Compound	Space group	System	Functional	Remark	Result
Hg2 Mg1 S2 Se1	I-4m2	-	PBEsol	doubtful	calculated band-gap energy 0.3 eV
Ag3Pd	Pm-3m	(111) surface, 7.1 Å film	MACE-MPA-0 (machine-learned potential)	-	surface energy γ 0.8 J/m²
AlInI6O18	P3	-	SevenNet-0+D3(BJ) (machine-learned potential)	-	formation enthalpy -0.9 eV atom⁻¹
phase III potassium nitrate	-	-	r2SCAN	-	calculated band-gap energy 3.5 eV